compound  symmetry  theory  refractive indices for light polarised (at θ = 69° from z and φ = 180° from x)  refractive indices for light polarised (along b)  refractive indices for light polarised (at θ = 21° from z and φ = 0° from x)
Cu$_2$Ga$_2$Se$_3$S  C2, No. 5  r2SCAN  2.971  2.978  3.007